First-principles data

r2SCAN run on diamond-cubic germanium, Sb_Ge–Al_Ge pair, at the measured lattice, charge 0, C3v symmetry, local vibrational mode: the 2nd highest of 2, mainly a stretch of Sb-Al finished: share of the mode's kinetic energy (on the defect's Al) = 0.78, share of the mode's kinetic energy (on a Sb 2.62 Å from the defect's Al) = 0.10, share of the mode's kinetic energy (on a Ge 2.42 Å from the defect's Al, the highest in share of 3 such) = 0.03, share of the mode's kinetic energy (on a Ge 2.42 Å from the defect's Al, the 2nd highest in share of 3 such) = 0.03, share of the mode's kinetic energy (on a Ge 2.42 Å from the defect's Al, the 3rd highest in share of 3 such) = 0.03, angle of the motion from a ⟨111⟩ direction (for the defect's Al) = 0 degrees
r2SCAN run on monoclinic zirconium(IV) oxide, N_O–Ga_Zr pair, charge +3, at a 3-fold site of O, C1 symmetry, local vibrational mode: the 2nd highest of 2, mainly a stretch of O-N finished: share of the mode's kinetic energy (on the defect's N) = 0.61, share of the mode's kinetic energy (on an O 1.36 Å from the defect's N) = 0.29, share of the mode's kinetic energy (on an O 1.30 Å from the defect's N) = 0.06
r2SCAN run on wurtzite gallium mononitride, In_Ga–B_Ga pair, charge +1, C1 symmetry, local vibrational mode: the highest of 9 finished: share of the mode's kinetic energy (on the defect's B) = 0.66, share of the mode's kinetic energy (on an N 1.51 Å from the defect's B) = 0.20, share of the mode's kinetic energy (on an N 1.52 Å from the defect's B) = 0.09, angle of the motion from the c axis (for the defect's B) = 88 degrees
r2SCAN run on zinc-blende InP (space group F-43m), P on In's site next to P on In's site, charge +2, Cs symmetry, local vibrational mode: the 10th highest of 12 found about its light atoms, in a phonon gap (remark: the defect has a further local mode, which wasn't calculated; further local modes may be missing; may depend on the cell's size and k-points) finished: share of the mode's kinetic energy (on the defect's P with the shorter distance to its nearest P) = 0.17, share of the mode's kinetic energy (on a P 2.28 Å from the defect's P, the higher in share of 2 such) = 0.12, share of the mode's kinetic energy (on a P 2.25 Å from the defect's P, the higher in share of 2 such) = 0.07, share of the mode's kinetic energy (on the defect's P with the longer distance to its nearest P) = 0.06, share of the mode's kinetic energy (on a P 2.23 Å from the defect's P) = 0.06, share of the mode's kinetic energy (on a P 2.25 Å from the defect's P, the lower in share of 2 such) = 0.04
r2SCAN run on bixbyite yttrium sesquioxide, Al_Y defect, charge -1, C1 but nearly C2 symmetry, local vibrational mode: the only one found about its light atoms, mostly of atoms other than the defect's Al (remark: may lie within the host's longitudinal optical band) finished: share of the mode's kinetic energy (on an O 1.85 Å from the defect's Al, the higher in share of 2 such) = 0.17, share of the mode's kinetic energy (on a nearby O, the higher in share of 2 such) = 0.12, share of the mode's kinetic energy (on a nearby O, the lower in share of 2 such) = 0.12, share of the mode's kinetic energy (on the defect's Al) = 0.09, share of the mode's kinetic energy (on an O 1.85 Å from the defect's Al, the lower in share of 2 such) = 0.05
r2SCAN run on zinc blende gallium monoarsenide, N_As–Be_Ga pair, charge -1, C3v symmetry, local vibrational mode: the 4th highest of 4, 2-fold degenerate finished: share of the mode's kinetic energy (on the defect's Be) = 0.71, share of the mode's kinetic energy (on the defect's N) = 0.19
r2SCAN run on c-diindium trioxide, Zn_In–Si_In pair, charge 0, C1 symmetry, local vibrational mode: the 4th highest of 4 found about its light atoms, mainly a stretch of O-Si (remark: the structure may be metastable in r2SCAN) finished: share of the mode's kinetic energy (on an O 1.70 Å from the defect's Si) = 0.44, share of the mode's kinetic energy (on the defect's Si) = 0.21, share of the mode's kinetic energy (on an O 1.66 Å from the defect's Si) = 0.11, share of the mode's kinetic energy (on a nearby O) = 0.10, share of the mode's kinetic energy (on an O 1.69 Å from the defect's Si) = 0.04, angle of the motion from a ⟨111⟩ direction (for the defect's Si) = 16 degrees
r2SCAN run on zinc blende ZnS (space group F-43m), H_i–Al_Zn pair, charge 0, C3v symmetry, local vibrational mode: the 4th highest of 5, in a phonon gap finished: share of the mode's kinetic energy (on an S 2.31 Å from the defect's Al, the 2nd highest in share of 3 such) = 0.05, share of the mode's kinetic energy (on an S 2.31 Å from the defect's Al, the 3rd highest in share of 3 such) = 0.05